{"compound": "amorphous InGaZnO4 of low density (5.53 g/cm³)", "system": "O atom (bonded to 1 In, 1 Ga and 2 Zn at 1.87 to 2.21 Å), defect-free, quenched sample 4", "method": "r2SCAN with semicore states", "remark": "such values missed their lab check; a learned potential made the glass", "quadrupole coupling C_Q of ¹⁷O [MHz]": -2.01}